Simulation summary

We ran r2SCANh on Sr8Bi11AsO38 in #3 and found that its calculated E_gap is 1.48 eV.